Simulation summary

compound & space group & case & method & total energy with respect to the R3 configuration with 25% unlike-atom pairs [meV atom⁻¹] \\
\hline
Mg2GeSiO6 & No. 146 & R3 order with 75% unlike pairs & DFT (PBE) & 72.91 \\
AlGaIn2S6 & No. 146 & R3 order with 62% unlike pairs & PET-OMAD-S (machine-learned potential) & 15.20 \\
Li2TaNbO6 & R3 & R3 order with 75% unlike pairs & DFT (PBE) & 40.48 \\